| Compound | Space group | Method | Unit-cell edge length a [angstrom] | b [angstrom] | c [angstrom] | Density ρ [g/cm³] | Mean nearest-neighbour (NN) spacing [angstrom] | Angle between the a and c axes of the conventional cell [deg] |
|---|---|---|---|---|---|---|---|---|
| Ga6SbPTe4 | C2/m | PBE | 13.67 | 4.052 | 11.48 | 6.204 | 2.773 | 114.5 |